Simulation summary

compound, case, functional, remark, ΔE_tot w.r.t. the polar polymorph [meV per 5-atom cell]
an α-In2Se3-type monolayer of AlGaS2Se (S-Al-Se-Ga-S from the bottom), "the polar form is the one with its fourfold metal below, in a form that is polar, but stacked as AbBaC, on the polar form's lattice", DFT (r2SCAN), not checked against measurements, -15.83